Simulation summary

We ran r2SCAN on the C6Nb2Ta3V (010) surface (C2/m) (9.3 Å film) and found that its average distance from each atom to its closest neighbor is 2.107 angstrom, its height difference between the highest and lowest nuclei in the film is 7.779 angstrom and its shortest interatomic distance is 2.006 angstrom. We ran HISS on the MoNi2Si2 (100) surface (P4/mbm) (16.8 Å film) and found that its calculated band gap Eg is 0.00 eV. We ran rev-vdW-DF2 on SiAsS (P-1) and found that its E_form is -0.34 eV per atom. We ran r2SCAN on the point defect W_Ta (14-fold site) in Cu2Ta3 (I4/mmm) (16.7% W) and found that its unit cell dimension a is 3.251 angstrom, its unit-cell edge length c is 14.49 angstrom, its mean dopant-site bond length (CN = 14) is 2.946 angstrom and its atomic volume change ΔΩ/Ω0 is -1.645 %. We ran PBEsol on the Sc4SiTe3 (100) surface (I4/mmm) (5.7 Å film) and found that its E_surf is 0.49 J m⁻². We ran r2SCAN on the GeNNiSr (100) surface (P4/nmm) (3.8 Å film) and found that its workfunction is 2.68 eV. When HfTe2 (R-3m) is calculated with r2SCAN+D3(BJ), the volume is 31.5 Å^3/atom. We ran PBEsol on TaVMoC2 (R3m) (remark: without LO-TO splitting) and found that its ω_max(Γ) is 676 1/cm. We ran HSE06 on Si substituting for Ga in Cr3GaN (R-3m) (1 in 7) and found that its density of electronic states g(E) within roughly 0.4 eV on either side of the Fermi level is 0.580 states/eV per atom. When the (110) surface of La4PdAg3 (P4/mmm) (10.6 Å film) is calculated with r2SCAN, the E_surf is 0.78 J m⁻². We ran r2SCAN+SOC on Hf3N8Zr5 (P3m1) and found that its density of electronic states g(E) within roughly 0.4 eV on either side of the Fermi level is 0.251 states/eV per atom. When the AgLaSe3Sr (100) surface (P2_1/m) (7.6 Å film) is calculated with HSE06, the calculated smallest direct gap is 2.016 eV. When a neutral As-on-Ga antisite (next to 2 P and 2 Sb) in Ga4PAsSb2 (Pmm2) (32-atom cell, from the pure elements) is calculated with r2SCAN+D3(BJ), the formation energy E_f is 1.67 eV. We ran PBEsol on the point defect P_C (site 2 of 5) in C5Si4Sn (Cm) (1 in 15) and found that its substitutional energy is 1.34 eV. We ran TASK on the RbS2Sc (11-20) surface (R-3m) (11.4 Å film) and found that its electron affinity is 1.50 eV. We ran vdW-DF-cx on the point defect Pb_Mg in AlMg2Rh2 (P4/mbm) (1 in 12) and found that its density of electronic states g(E) within roughly 0.4 eV on either side of the Fermi level is 0.318 states/eV per atom. We ran PBEsol on Cs2Se4SnZn (I-42m) and found that its reciprocal of the direction-averaged inverse hole effective mass is 0.555 m₀, its shear modulus (VRH average) is 11.59 GPa, its Young's modulus (Voigt–Reuss–Hill average) is 29.54 GPa, its elastic tensor component C11 is 36.85 GPa, its elastic tensor component C12 is 11.29 GPa and its elastic tensor component C13 is 7.49 GPa. When the Ba3Bi4Sc2 (010) surface (C2/m) (9.9 Å film) is calculated with r2SCAN+SOC (remark: doubtful: it includes the strain energy of another functional's geometry), the E_surf is 0.65 J m⁻². We ran r2SCAN-L on CoGeNb (P6_3mc) (remark: doubtful: the average over energy may be far from the value at the Fermi level itself, and can even change the other way) and found that its density of electronic states g(E) within roughly 0.2 eV on either side of the Fermi level is 0.262 states/eV per atom. We ran PBEsol on Ag substituting for Sr in Sr2ZrTiO6 (C2/m) (1 in 6) and found that its substitutional energy is 7.46 eV. When Ga4InP4Sb (Imm2) is calculated with r2SCAN, the calculated smallest direct gap is 0.516 eV. When AsI6MnTl (P312) is calculated with r2SCAN, the calculated band gap Eg is 1.57 eV. We ran r2SCAN+SOC on the As8IrPd3 (0001) surface (R-3) (3.5 Å film) (remark: doubtful: it includes the strain energy of another functional's geometry) and found that its E_surf is 0.85 J m⁻². When HgSe2Zn (I-42d) is calculated with MACE-MPA-0 (machine-learned potential), the lowest q = 0 optical phonon frequency ν_opt (minus sign if imaginary) is 30.53 1/cm.